Computed values

Crystal  Space group  System  Method  Remark  Formation enthalpy [eV per atom]  measured
ordered Mg$_{0.5}$Zn$_{0.5}$S$_{0.75}$Te$_{0.25}$  R3m, no. 160  -  PBEsol  -  -0.88  -
Co3Pd  P-6m2  spins ferromagnetic  PBEsol  -  0.09  -
IrTeBr  P3m1  -  HSE06  doubtful: it includes the strain energy of another functional's geometry  -0.45  -
Ru2RhNiAl4  P4mm  -  MACE-MPA-0 (machine-learned potential)  -  -0.79  -
Ga2AlB2As5  R3m  R3m order with 10% unlike pairs  r2SCAN  -  -0.15  -
ordered Fe$_{2}$CoSn$_{0.25}$Ge$_{0.75}$  P-43m, no. 215  -  r2SCAN-L  doubtful: it includes the strain energy of another functional's geometry  -0.08  -
ordered Mo$_{0.5}$W$_{0.5}$Si$_{2}$  P4/nmm, no. 129  -  revTPSS  doubtful: it includes the strain energy of another functional's geometry  -0.58  -
Nb-Co-Ni-Al compound NbCoNi$_{2}$Al$_{4}$  P4/mmm, no. 123  -  LDA  doubtful: it includes the strain energy of another functional's geometry  -0.48  -
Pt-Cu-Al-In compound Pt$_{6}$Cu$_{3}$AlIn$_{2}$  C2/m, no. 12  -  LDA  doubtful: it includes the strain energy of another functional's geometry  -0.44  -
ordered Mg$_{0.25}$Hg$_{0.75}$S$_{0.5}$Se$_{0.5}$  R3m, no. 160  -  SevenNet-l3i5 (machine-learned potential)  -  -0.45  -
CdIn8  I4/mmm  -  r2SCAN  -  0.01  -
RbLiHfF$_{6}$ (rubidium lithium hafnium fluoride)  P312, no. 149  -  WC  doubtful: it includes the strain energy of another functional's geometry  -3.45  -
InTlCl$_{6}$ (indium thallium chloride)  R-3, no. 148  -  SOGGA11  -  -0.68  -
Au-Ag compound AuAg  R-3m, no. 166  -  r2SCAN  -  -0.06  Ag0.5Au0.5 (alloy, Fm-3m): formation enthalpy = -0.95 kcal/mol, or -0.0412 eV/atom (solid solution)
MnAl$_{2}$Ge (manganese aluminum germanide)  Cmcm, no. 63  -  r2SCAN  doubtful: it includes the strain energy of another functional's geometry  -0.06  -
La-Ni-Ag-Ga compound La$_{4}$NiAg$_{2}$Ga  R-3m, no. 166  -  r2SCAN  -  -0.34  -
TaNb$_{2}$CN$_{2}$  P3m1, no. 156  -  MS2  doubtful: it includes the strain energy of another functional's geometry  -0.92  -
SrTaBr$_{7}$ (strontium tantalum bromide)  P2$_{1}$/m, no. 11  -  r2SCAN+rVV10  doubtful: it includes the strain energy of another functional's geometry  -1.61  -
K$_{2}$HfBr$_{5}$I  I4mm, no. 107  -  r2SCAN+rVV10  -  -1.94  -
Ta-Cr-W compound TaCrW  P-4m2, no. 115  -  r2SCAN  -  0.10  -
LiAgIn$_{2}$Se$_{4}$ (lithium silver indium selenide)  Aem2, no. 39  -  AM05  doubtful: it includes the strain energy of another functional's geometry  -0.58  -
Al4S4BrClI2  P1  -  r2SCAN+D3(BJ)  -  -1.29  -
BaBi$_{2}$In$_{2}$O$_{7}$ (barium bismuth indium oxide)  R32, no. 155  -  SCAN+rVV10  doubtful: it includes the strain energy of another functional's geometry  -1.65  -
FeRhIr4  Amm2  -  PET-OMat-S (machine-learned potential)  -  -0.02  -
BaHfSb$_{2}$O$_{8}$  P-3m1, no. 164  -  SCAN  -  -2.27  -
YInCu2O2Se2  P4mm  -  SCAN+rVV10  doubtful: it includes the strain energy of another functional's geometry  -1.49  -
ReTe$_{2}$ (rhenium telluride)  P-6m2, no. 187  -  r2SCAN  doubtful: it includes the strain energy of another functional's geometry  0.14  -
W$_{3}$VSi$_{8}$ (tungsten vanadium silicide)  Cmmm, no. 65  -  rev-vdW-DF2  doubtful: it includes the strain energy of another functional's geometry  -0.31  -
MnInF$_{6}$ (manganese indium fluoride)  R-3m, no. 166  -  HSE06  -  -2.21  -
Sn3O4  P21/c  -  r2SCAN+rVV10  -  -1.65  -
Pb4SSe2Te  Imma  Imma order with 62% unlike pairs  r2SCAN  -  -0.60  -
ordered CaAlSi$_{0.5}$Ge$_{0.5}$O$_{4}$F  C2, no. 5  -  HSE06  -  -3.05  -